First-principles data

With HSE06, we obtain for Y$_{2}$ScTe$_{2}$ (100) (space group P4/mbm, No. 127) (12.0 Å film) a work function of 3.50 eV.
With r2SCAN, we obtain for neutral yttrium on the gold site in YAuAgAl (space group F$\bar{4}$3m, No. 216) (32-atom cell, from the pure elements) a formation energy E$_{f}$ of 2.06 eV.
Calculations on a neutral Pt-on-Ir antisite in Zr2IrPt3Si4 (space group P-4m2) (40-atom cell, from the pure elements) with SevenNet-l3i5 (machine-learned potential) yield a formation energy E$_{f}$ of -0.02 eV.
Calculations on a tantalum atom occupying a hafnium lattice site (8-fold site) in Hf$_{5}$In$_{3}$ (space group P6$_{3}$/mcm, No. 193) (1 in 20) with r2SCAN yield an electronic DOS in a window of about ±0.4 eV centered on the Fermi energy of 0.734 states/eV per atom.